Compound; Space group; Method; Remark; Calculated band gap [eV]
tetragonal NdNi2Sb2; I4/mmm, no. 139; r²SCAN; 4f levels left out; 0.00
monoclinic Tl4Si5O12; C2/c, no. 15; HSE06; -; 4.14
orthorhombic NaTlSe; Pnma, no. 62; HSE06; -; 1.63
ScMnFeC2; I-4m2; r²SCAN; -; 0.00